* amorphous Ga-Zn oxide (Ga:Zn = 5:1), Ga atom (bonded to 4 O at 1.83 to 1.89 Å), defect-free, quenched sample 2: LAK on r2SCAN geometries (remark: such values missed their lab check; a learned potential made the glass) C_Q(⁷¹Ga) 12.1 MHz
* (100)-oriented silicon (2x1 reconstruction, each dimer atom passivated by one hydrogen atom), ordered monolayer of the alkene C8H8 (Si-H* + R-CH=CH2 → Si-CH2CH2R*, R = phenyl), 3.38 molecules per nm², 2 per cell: optB88-vdW on rev-vdW-DF2 geometries (remark: not checked against measurements) reaction energy per molecule relative to the uncoated surface and gas-phase molecules (negative = favorable) -1.70 eV